First-principles data

compound; case; method; remark; result
substitutional Mo at a lattice site 4.5 Å below the stepped Rh(211) surface; -; r2SCAN+rVV10 on rescaled rev-vdW-DF2 geometries; "the same calculation in rev-vdW-DF2 missed its lab check on pure metals; the slab may have a lower magnetic state"; formation energy of substitutional Mo on the Rh site (referenced to the elemental solids) -0.84 eV
one Sb atom filling a monovacancy 2.1 Å beneath the Ru(0001) surface; -; r2SCAN+rVV10 on rescaled rev-vdW-DF2 geometries; the same calculation in rev-vdW-DF2 missed its lab check on pure metals; "E_form(Sb_Ru) with respect to SbH3(g) − 3/2 H2(g) and solid Ru -0.54 eV; ΔE_seg (this site minus the equivalent site at 4.2 Å depth) -0.08 eV"
Al-terminated θ-CuAl2(001) with one Cu atom 3.5 Å below the surface replaced by Sn; -; RPBE on rescaled rev-vdW-DF2 geometries; the same calculation in rev-vdW-DF2 missed its lab check on pure metals; ΔE_sub for host + α-Sn(s) → Sn-substituted host + Cu(s) 2.03 eV
one carbon atom incorporated on the nickel sublattice of NiSi at 4.0 Å below the Ni/Si-terminated (111) face; off-site relaxation of C, indices for a cell with b < a < c; RPBE on rescaled rev-vdW-DF2 geometries; the same calculation in rev-vdW-DF2 missed its lab check on pure metals; E_sub (C vs. CH4(g) − 2 H2(g), Ni vs. FM solid Ni) 4.37 eV